ordered Cd0.2Hg0.8Se0.6S0.2Te0.2 (space group C2221) was studied in r2SCAN meta-GGA, where its cell volume per atom equals 29.8 Å3/atom.
the alpha-uranyl oxide(10-10) surface (space group P-3m1) (16.3 Å film) was studied in GGA-PBEsol, where its electron affinity χ equals 5.62 eV.
the RuIr5(1 0 0) surface (space group Cmmm) (3.8 Å film) was studied in GGA-PBEsol, where its vacuum work function equals 5.70 eV.
Within optB88-vdW, a gallium substitutional on indium (GaIn) in BiInO3 (bismuth indate) (space group R3c) (1 in 8) is found to have a computed largest spacing between adjacent energy levels near the Fermi level of 3.062 eV and a computed E_LUMO − E_HOMO of 3.062 eV.
the CdSnCl6(10-10) surface (space group R-3) (9.0 Å film) was studied in DFT-LDA (remark: doubtful: it includes the strain energy of another functional's geometry), where its surface energy equals 0.25 J m⁻².
Within DFT-LDA, RbKPt2O4 (space group Amm2) is found to have a D(E) averaged from about 0.2 eV below to about 0.2 eV above E_F of 0.592 states/eV per atom.
Sc2Zr3N4 (space group P-3m1) was studied in MACE-MPA-0 (machine-learned potential) (remark: without LO-TO splitting), where its ω_max(Γ) equals 541 1/cm.
Within rev-vdW-DF2, AlGa3TeSeS2 (space group Cm) is found to have an E_f of -0.62 eV atom⁻¹.
Within HSE06 hybrid DFT, CsYZnTe3 (space group Cmcm) is found to have a computed largest spacing between adjacent energy levels near the Fermi level of 2.185 eV and a computed E_LUMO − E_HOMO of 2.185 eV.
Cr substituting for P in Ag3PS4 (space group Pmn21) (1 in 4) was studied in r2SCAN meta-GGA (remark: doubtful), where its ΔE_sub equals -0.22 eV.
Cu3Al5 (space group C2/m) was studied in MS-PBEl, where its D(E) averaged from about 0.2 eV below to about 0.2 eV above E_F equals 0.321 states/eV per atom.
Within GGA-PBEsol, a neutral calcium interstitial (Ca_i) in Ca3Pd2In3Ge (space group P31m) (27-atom cell, from the pure elements) is found to have a formation enthalpy of 2.78 eV.